Computed values

Task: estimate the ωB97M-V/SMD//B3LYP-D4 result for the second transition state in the aqueous cleavage of the Si-P bond of Si(OH)3-PH2 (a cluster model of phosphorus-doped silicon) by OH⁻ (3 further explicit waters, etchant at 1 mol/L, associative path; at this point: Si-P breaks).
Answer: Wiberg bond order (WBO) of the silicon–phosphorus bond to the leaving group 0.39, IAO-derived charge of the silicon center 1.79 e and intrinsic atomic orbital (IAO) charge of the departing phosphorus -0.57 e

Q: What does ωB97M-V/SMD//B3LYP-D4 give for the intermediate in the aqueous oxidation of the Si-P bond of Si(OH)3-PH2 (a cluster model of phosphorus-doped silicon) by H2O2 (3 further explicit waters, etchant at 1 mol/L, multistep oxidation; at this point: adduct)?
A: The Wiberg bond order (WBO) of the silicon–phosphorus bond to the leaving group is 0.80, the IAO-derived charge of the silicon center is 1.63 e and the intrinsic atomic orbital (IAO) charge of the departing phosphorus is -0.24 e.

Q: What does ωB97M-V/SMD//B3LYP-D4 give for the first transition state in the aqueous cleavage of the Si-P bond of SiF3-PH2 (a cluster model of phosphorus-doped silicon) by HF (3 further explicit waters, etchant at 1 mol/L, associative path; at this point: Si-F forms and 2 H transfers)?
A: The Wiberg bond order (WBO) of the silicon–phosphorus bond to the leaving group is 0.99, the IAO-derived charge of the silicon center is 1.76 e, the intrinsic atomic orbital (IAO) charge of the departing phosphorus is -0.13 e and the WBI of the forming Si–F bond is 0.12.